Formula	Symmetry	Case	Method	Volume per atom [Å3/atom]
InRbI₄O₁₂	#5	+1% biaxial strain parallel to (001)	PBEsol	17
Pb₂Sn₇Si₅	#160	-	PET-OMAD-S (machine-learned potential)	30